We ran LDA on cubic MnCu2Ga (Fm-3m) (I4/mmm starting geometry) and found that its near-Fermi-level density of states (DOS, window half-width ≈ 0.2 eV) is 0.351 states/eV per atom, its mean Fermi velocity ⟨v_F⟩ is 7.063 10⁵ m/s, its electron spin polarization in an energy window around E_F is -1.42 %, its maximum atom-resolved spin moment is 3.132 Bohr magnetons and its energy per atom referenced to the Fm-3m structure is -0.67 meV per atom.